Q: What does r²SCAN on r²SCAN+rVV10 geometries give for the reaction Si-H + H2S → Si-SH + H2 of one molecule with one Si-H bond in amorphous hydrogenated silicon nitride (SiN:H) with 20 atomic percent hydrogen (simulation cell Si<sub>44</sub>N<sub>62</sub>H<sub>26</sub>) (scissile bond 1.48 Å, one site picked for low product energy, Si reaction center bound to 1 H and 3 N, departing H bound to 1 Si) (remark: the same calculation in r2SCAN+rVV10 missed its lab check on reaction energies; the glass is a bond-switching model)?
A: The reaction energy ΔE (from the isolated molecule and bare glass, byproduct released as gas, negative if favorable) is -0.69 eV.

Q: What does LAK + Boltzmann transport with a constant mean free path give for ScCuSi (space group Pnma) (at the r2SCAN equilibrium geometry, lattice constants ordered b < a < c) (remark: not checked against measurements)?
A: The Δρ<sub>⊥</sub>/ρ<sub>0</sub> (orbital, averaged over three axes, Bλ = 100 T·nm) is 2.7 %, the Δρ<sub>⊥</sub>/ρ<sub>0</sub> (orbital, averaged over three axes, Bλ = 1000 T·nm) is 62 %, the three-axis-averaged longitudinal orbital magnetoresistance at Bλ = 100 T·nm is 0.78 % and the three-axis-averaged longitudinal orbital magnetoresistance at Bλ = 1000 T·nm is 10 %.